DFT results

Within DFT-PBEsol, Rb2I2BrCl (P-1) (m/n superlattice, m = 2, n = 2) is found to have a bulk modulus of 10 GPa.
Within WC, NbRu2Mo5 (I4/mmm) is found to have a theoretical band gap of 0.00 eV.
Within DFT-HSE06, TaTiCN (Pmm2) is found to have a density of states within about 0.2 eV of the Fermi level of 0.456 states/eV per atom and a mean Fermi velocity of 3.546 10⁵ m/s.
Ga4AlP4As (Imm2) was studied in DD-r²SCANH, where its theoretical band gap equals 2.28 eV.
Within DSH, CdHe2TiF6 (Fm-3m) is found to have a theoretical band gap of 10.94 eV.
Na2CN2 (C2/m) was studied in HSE06+BSE, where its binding energy of the lowest direct exciton equals 1.290 eV and its refractive index at 589 nm with excitons equals 1.826.
Cd3Zn4Se7 (R3m) (-2% biaxial strain in the (0001) plane) was studied in DFT-HSE06, where its volume equals 24.9 Å³/atom.
MoAl2 (Cmcm) was studied in PBEsol+DMFT, where its largest lasting moment of a d shell in the paramagnet equals 0.079 μB, its largest instantaneous moment of a d shell equals 1.687 μB and its mass enhancement of the quasiparticles equals 1.107.
Within PET-OMAD-S (machine-learned potential), ordered Mg0.2Cd0.8Se (R3m) (under biaxial strain of +1.2% in the (0001) plane) (remark: without LO-TO splitting) is found to have a highest zone-center phonon frequency of 284 cm-1.
In2Ga3AlP2As4 (P1) was studied in SCAN+rVV10, where its volume equals 23.4 Å³/atom.
Within DFT-PBEsol, TaVIr2O8 (Immm) is found to have a formation energy of -1.75 eV/atom.
In2Se (C2/m) (constrained to the In2Te lattice) was studied in DFT-HSE06, where its theoretical band gap equals 0.00 eV.
baddeleyite-type NbNO (P21/c) was studied in DFT-r2SCAN (remark: without LO-TO splitting), where its highest zone-center phonon frequency equals 809 cm-1.
Within PET-OMat-S (machine-learned potential), ScNaTe2 (P-3m1) is found to have a lowest optical phonon at the zone centre (negative if imaginary) of 87.96 cm⁻¹, a mean lattice thermal conductivity at 300 K of 2.216 W/(m K), a lattice thermal conductivity across the c axis at 300 K of 2.752 W/(m K), a lattice thermal conductivity along the c axis at 300 K of 1.144 W/(m K) and a mean lattice thermal conductivity at 300 K with a single isotope of each element of 2.244 W/(m K).
ZnIn2HfO6 (R3) was studied in r²SCAN+D3(BJ), where its volume equals 12.1 Å³/atom.
Within DFT-r2SCAN, CdSc3N (Pm-3m) (constrained to the MgSc3N lattice) is found to have a mean distance to the nearest neighbour of 2.443 Å and a mean distance from the Cd site to its 12 nearest neighbours of 3.191 Å.
ZrSnSe3Te (P3m1) was studied in rVV10, where its density of states within about 0.2 eV of the Fermi level equals 0.283 states/eV per atom, its shear modulus (Hill average) equals 12.86 GPa, its Young's modulus (Hill average) equals 33.91 GPa, its elastic constant C11 equals 78.47 GPa, its elastic constant C12 equals 27.97 GPa and its elastic constant C13 equals 13.62 GPa.
CoNiCuAl2 (P3m1) (+3% shear strain between [0001] and [1-100]) was studied in EAM (force field), where its energy relative to the unstrained cell equals 0.922 meV/atom and its shear stress equals 0.668 GPa.
Within DFT-PBEsol, Pb3Sn2Se2Te3 (R3m) is found to have a formation energy of -0.40 eV/atom.
Within SevenNet-l3i5 (machine-learned potential), SnGe4Se4Te (R3m) (+1.5% biaxial strain parallel to (0001), zero out-of-plane strain) is found to have a lowest optical phonon at the zone centre (negative if imaginary) of 23.70 cm⁻¹.
Ca2BiSb2 (Immm) (under biaxial strain of -2.4% in the (100) plane) was studied in rev-vdW-DF2, where its density of states within about 0.2 eV of the Fermi level equals 0.422 states/eV per atom, its energy relative to the unstrained cell equals 6.846 meV/atom and its mean in-plane stress, positive in tension equals -1.479 GPa.
Within rVV10, InSbSSe2 (P3m1) (shear strain of +4.5% between the [11-20] and [1-100] directions) (remark: without LO-TO splitting) is found to have a highest zone-center phonon frequency of 216 cm-1.
Within WC, CdSiPSb (I212121) is found to have a theoretical smallest direct gap of 0.385 eV.
BaPtSi3 (I4mm) was studied in DFT-PBEsol, where its lowest optical phonon at the zone centre (negative if imaginary) equals 116.8 cm⁻¹.